Computed values

HfSnSi2O8 in I-4m2, Sb substituting for Si (site 2 of 2), 1 in 6 by PBEsol (remark: doubtful) -> substitutional energy 6.7 eV
orthorhombic SiC in Pmma, Al atom occupying a Si lattice site (AlSi) (next to 4 C), 1/16 substitution by r²SCAN (remark: doubtful: it includes the strain energy of another functional's geometry) -> substitutional energy -0.6 eV
hexagonal AgCu₂Sn in P-6m2, Cd atom occupying a Sn lattice site (CdSn), 1/8 substitution by PET-OMat-S (machine-learned potential) -> substitutional energy 0.3 eV
half-Heusler MgCuBi, Sn atom occupying a Bi lattice site (SnBi), 1/8 substitution by PBEsol (remark: doubtful) -> substitutional energy -0.3 eV